{"formula": "SnBiTe3", "sg": "R-3", "xc": "DFT (r2SCAN)", "theoretical band gap [eV]": 0.4}
{"formula": "Ga3Se2S", "sg": "P3m1", "xc": "HSE06+D3", "theoretical band gap [eV]": 2.0}
{"formula": "TiSn2S6", "sg": "P-31m", "xc": "vdW-DF", "volume [Å³ per atom]": 24}
{"formula": "WVO4", "sg": "I4_1md", "case": "-1.5% [100] uniaxial strain", "xc": "DFT (PBEsol)", "volume [Å³ per atom]": 10}
{"formula": "Pt2Cu3Ga2", "sg": "R3m", "case": "+1.5% uniaxial strain along [0001]", "xc": "DFT (r2SCAN)", "mean transverse strain [%]": -0.481}
{"formula": "NbNiPd", "sg": "Pmmn", "xc": "DFT (PBEsol)", "formation energy [eV per atom]": -0.3}
{"formula": "C2H6Mg", "sg": "P2_1/c", "xc": "r2SCAN+rVV10", "theoretical band gap [eV]": 4.0}
{"formula": "LuLiSSe", "sg": "C2/m", "xc": "hybrid DFT (HSE06)", "theoretical band gap [eV]": 2.8}
{"formula": "Ca2VInAl2S8", "sg": "P-42m", "xc": "DFT (PBEsol)", "shear modulus (Hill average) [GPa]": 17.59, "Young's modulus (Hill average) [GPa]": 46.20, "elastic constant C11 [GPa]": 63.57, "elastic constant C12 [GPa]": 26.21, "elastic constant C13 [GPa]": 19.72, "elastic constant C33 [GPa]": 123.0}
{"formula": "Ga3AlSe3S", "sg": "P3m1", "case": "at 4.5 GPa", "xc": "TPSSh", "theoretical smallest direct gap [eV]": 2.190, "median energy of the optical transitions [eV]": 5.878}
{"formula": "Ti3Ta5", "sg": "P4/mmm", "xc": "DFT (r2SCAN)", "density of states within about 0.2 eV of the Fermi level [states/eV per atom]": 1.837}
{"formula": "Nb6MnIn", "sg": "Pm-3", "xc": "PET-OMat-S (machine-learned potential)", "lowest optical phonon at the zone centre (negative if imaginary) [cm⁻¹]": 74.91}